RPBE gives an individual Hf atom on the (211) surface of Mo (remark: the same calculation in r2SCAN+rVV10 missed its lab check on barriers) an adatom migration barrier for hopping in the most favorable direction of 0.420 eV, a hopping diffusion barrier E_hop along the next-easiest direction after the easiest of 2.366 eV and an Ea for exchange with a surface atom of 1.408 eV.

PBEsol predicts that a single Ir adatom on Au(111) under 3% of biaxial compression (remark: not checked against measurements; functionals disagree on its spin) has an adatom migration barrier for hopping in the most favorable direction of 0.124 eV and an Ea for exchange with a surface atom of 0.789 eV.

HSE06//r2SCAN+rVV10 predicts that an isolated Cl atom adsorbed on the bare (10-10) facet of wurtzite ZnO (remark: the same calculation in r2SCAN+rVV10 missed its lab check on barriers; the program warned about an electronic state) has an adatom migration barrier for hopping in the most favorable direction of 0.258 eV and a hopping diffusion barrier E_hop along the next-easiest direction after the easiest of 0.349 eV.

r2SCAN+rVV10 gives an individual O atom on the (110) surface of Nb (remark: this method missed its lab check on barriers) an adatom migration barrier for hopping in the most favorable direction of 0.584 eV.